Computed values

mono-F-terminated Si(100)-(2×1) (one F bonded to each dimer atom), etch step F2(g) → F (on a further Si and a further Si) + F (on its neighbour Si), with the surface's Si-Si parted (the first reaction of F2 near the Ge-Si dimer bond of (*Si)2(*SiF)GeF; Ge in place of the reacting Si atom), in-plane supercell area: 1.18 nm2 by rev-vdW-DF2//r2SCAN+rVV10 (remark: r2SCAN+rVV10 missed its lab check on barriers; another bond may react more easily) → activation barrier relative to the adsorbed state 0.01 eV, transition-state energy relative to the separated reactants -0.12 eV, Eb,rev 5.53 eV, effective barrier, defined as the largest rise from any state to a later state 0.01 eV
low-cristobalite SiO₂(101) with 4.9 single silanol groups per square nanometre, reaction O-Hf(C5H5)(NMe2)2* + O3 → O-Hf(C5H5)(NMe2)(NMeCH2-OOOH)* (oxidant's insertion; following O-H* + HfCp(NMe2)3 → O-Hf(C5H5)(NMe2)2* + HNMe2; the grafted Hf is bonded to one O of the surface), 1.63 nm² simulation cell by RPBE//r2SCAN+rVV10 (remark: not checked against measurements; a barrierless path may exist; a higher saddle may lie on the way; a lower path may exist; an electron probably moves on adsorption; one determinant describes ozone poorly; the surface has already gained unpaired spins) → activation barrier relative to the adsorbed state -0.25 eV, energetic span of the reaction path (largest rise from any state to a later one) 0.00 eV